r2SCAN molecular dynamics gives the recoil ejection of H from the surface of initially clean Cu(111) with 27.3 H atoms added per nm² (kick along the outward normal to the H atom, which has 3 H-Cu bonds to the surface and is outermost, 0.66 nm² cell at 0 K, one trajectory after a recoil of 2.684 eV) (remark: may be off, as the trajectory didn't conserve energy well) a height of the H atom above its initial position at 2.45 fs of 0.54 Å, a height of the H atom above its initial position at 5.42 fs of 1.06 Å, a height of the H atom above its initial position at 9.63 fs of 1.57 Å, a height of the H atom above its initial position at 15.15 fs of 2.05 Å and a height of the H atom above its initial position at 21.57 fs of 2.51 Å.

r2SCAN molecular dynamics gives the recoil ejection of H from the surface of a-SiO2 with 2.1 OSi(CH3)3 and 2.1 OH per nm² (kick along the outward normal to the H atom, which has 1 H-O bond to the surface and lies 3.80 Å below the highest atom, 1.45 nm² cell at 0 K, one trajectory after a recoil of 8.55 eV) (remark: a learned potential made the glass) a height of the H atom above its initial position at 1.36 fs of 0.54 Å, a height of the H atom above its initial position at 2.89 fs of 1.06 Å, a height of the H atom above its initial position at 4.75 fs of 1.57 Å, a height of the H atom above its initial position at 6.94 fs of 2.05 Å, a height of the H atom above its initial position at 9.31 fs of 2.52 Å and a height of the H atom above its initial position at 12.18 fs of 3.04 Å.